Simulation summary

Ga3P2As(11-20) surface in P3m1, 5.9 Å thin film by DFT-PBEsol → calculated band gap E_g 0.4 eV